Task: estimate the r2SCAN with HSE06 band edges result for C on N's site in orthorhombic MgSiN2 [Pna21] (site 4a at 0.11 0.16 0.42).
Answer: PL band width W(300 K) for electron capture by the 0 state 0.60 eV

Q: What does r2SCAN+rVV10 give for a neutral vacancy on the O sublattice (V_O) in Te₄O₉ [R-3, #148] (site 18f at 0.02 0.17 0.26, O-rich)?
A: The unrelaxed defect formation energy is 3.05 eV and the change in total magnetic moment is 0.0 μB.

Q: What does HSE06 hybrid DFT give for Hg on the Cs site (Hg_Cs) in CsLiHgTe₂ [I-4m2, #119]?
A: The trap level E_t − E_v (1+/1-) is 0.41 eV and the trap depth E_c − E_t (1+/1-) is 1.09 eV.

Q: What does r2SCAN meta-GGA give for W₂NiP₃ [C2/m, #12]?
A: The formation energy per atom is -0.43 eV atom⁻¹.

Q: What does r2SCAN with HSE06 band edges give for substitutional F on the O site (F_O) in Ba₂SrTeO₆ [R-3, #148] (in the growth that favours it most)?
A: The formation energy in the +1 charge state with the Fermi level at the valence band maximum is -1.75 eV, the formation energy in the 0 charge state with the Fermi level at the valence band maximum is 2.16 eV and the formation energy in the -1 charge state with the Fermi level at the valence band maximum is 5.67 eV.

Q: What does r2SCAN+rVV10 give for a neutral Te vacancy in TlBiTe2 [R-3m] (Te-rich)?
A: The formation energy is 1.90 eV.

Task: estimate the DD-RSH-CAM result for substitutional Li on the Mg site (Li_Mg) in MgGe₂O₅ [P-1, #2] (remark: further charges may be stable).
Answer: acceptor ionization energy (0/1-) 2.50 eV and trap depth E_c − E_t (0/1-) 3.91 eV

Task: estimate the r2SCAN meta-GGA result for the AuGa₂(100) surface [Fm-3m, #225] (terminated by half a layer of Au over 2 Ga).
Answer: average surface stress (f_xx + f_yy)/2 (positive in tension) 0.2 N/m